Simulation summary

Crystal	Space group	System	Theory	Remark	Result
γ-HMnO$_2$	-	at 16 GPa	r²SCAN	-	maximum first-shell bond length around hydrogen 1.047 Å; volume change -9.948 %
orthorhombic Cr1 H2 Sc1	Pmmm	uniaxial strain ∥ [001]: +2%	PBEsol	-	maximum first-shell bond length around hydrogen 1.987 Å; avg. transverse strain ε$_T$ -0.645 %
orthorhombic Co1 H3 Sn1	Cmcm	-	PBE+D3(BJ)	-	maximum first-shell bond length around hydrogen 1.624 Å
cotunnite-type SrH$_2$	Pnma	-2.4% equibiaxial strain in (001)	PBE	-	maximum first-shell bond length around hydrogen 3.012 Å; strain along the (001) plane normal 1.481 %
Co2ZrSnH6	Amm2	-1.6% biaxial strain in the (001) plane	PBEsol	-	maximum first-shell bond length around hydrogen 1.704 Å; strain along the (001) plane normal 1.556 %
monoclinic Cu1 H2 In1 O2	C2	at 8 GPa	PBEsol	-	maximum first-shell bond length around hydrogen 1.002 Å; volume change -14.60 %
CuBiH4	Cmmm	at 2 GPa	PBE+D3(BJ)	-	maximum first-shell bond length around hydrogen 2.129 Å; volume change -3.571 %
SrH4O3	Pmc21	-1.6% biaxial strain in the (100) plane	PBE+D3(BJ)	-	maximum first-shell bond length around hydrogen 1.018 Å; strain along the (100) plane normal 1.014 %
HFeS2	Cmcm	-	PBEsol	doubtful	maximum first-shell bond length around hydrogen 1.624 Å
orthorhombic H1 Na1 O1	Pbcm	-	PBEsol	-	maximum first-shell bond length around hydrogen 0.988 Å
monoclinic H1 I1 Li6 S2	C2	+3% equibiaxial strain in (001)	PBEsol	-	maximum first-shell bond length around hydrogen 1.891 Å; strain along the (001) plane normal -2.616 %
monoclinic H1 La1 O2	P2$_1$/m	-4.5% equibiaxial strain in (001)	r²SCAN	-	maximum first-shell bond length around hydrogen 0.966 Å; strain along the (001) plane normal 3.823 %
monoclinic ordered K$_{0.5}$Li$_{0.5}$HO	Pm	-2% equibiaxial strain in (100)	PBE	-	maximum first-shell bond length around hydrogen 0.973 Å; strain along the (100) plane normal 1.707 %
triclinic H8 Li2 Ti1 Zn1	P$\bar{1}$	uniaxial strain ∥ [001]: +3%	PBEsol	-	maximum first-shell bond length around hydrogen 2.302 Å; avg. transverse strain ε$_T$ -0.323 %
H2TeO3	P1	at 10 GPa	PBEsol	-	maximum first-shell bond length around hydrogen 1.025 Å; volume change -21.49 %
V2H	C2/m	+1.5% biaxial strain in the (001) plane	PBE	-	maximum first-shell bond length around hydrogen 1.799 Å; strain along the (001) plane normal -1.411 %
monoclinic H12 N6 Ni1 O4	C2/m	uniaxial strain ∥ [010]: +1.2%	r²SCAN+rVV10	-	maximum first-shell bond length around hydrogen 1.022 Å; avg. transverse strain ε$_T$ -0.393 %
monoclinic H6 Hf2 Ti3 Zr1	Pm	uniaxial strain ∥ [001]: -1.2%	PBE	-	maximum first-shell bond length around hydrogen 2.426 Å; avg. transverse strain ε$_T$ 0.344 %
H3AlO3	P212121	+1% biaxial strain in the (001) plane	PBE	-	maximum first-shell bond length around hydrogen 1.000 Å; strain along the (001) plane normal -0.189 %